With r2SCAN+rVV10, we obtain for SrCa2PbCl8 (space group P2/m) an electron density of states mass of 2.8 m_e, an effective density of conduction states at 300 K of 1.2e+20 per cm³, a distance to the next conduction band of 0.12 eV, a hole mass of 1.4 m_e, a hole density of states mass of 1.7 m_e and an effective density of valence states at 300 K of 5.3e+19 per cm³.

With r2SCAN+rVV10, we obtain for K2As (space group R-3m, No. 166) an electron density of states mass of 0.25 m_e, an effective density of conduction states at 300 K of 3.2e+18 per cm³, a distance to the next conduction band of 1.72 eV, a hole mass of 3.1 m_e, a hole density of states mass of 4.8 m_e and an effective density of valence states at 300 K of 2.6e+20 per cm³.

Calculations on In8Te12S3 (space group C2/c) with r2SCAN+rVV10 yield an electron density of states mass of 1.1 m_e, an effective density of conduction states at 300 K of 2.9e+19 per cm³, a distance to the next conduction band of 0.00 eV, a hole mass of 0.49 m_e, a hole density of states mass of 2.9 m_e and an effective density of valence states at 300 K of 1.3e+20 per cm³.

With r2SCAN+rVV10, we obtain for Tl3Ce2NdS6 (space group C2/m) an electron density of states mass of 7.5 m_e, an effective density of conduction states at 300 K of 5.2e+20 per cm³, a distance to the next conduction band of its spin of 0.00 eV, a distance to the conduction bottom of the other spin of 0.32 eV, a hole density of states mass of 13 m_e and an effective density of valence states at 300 K of 1.2e+21 per cm³.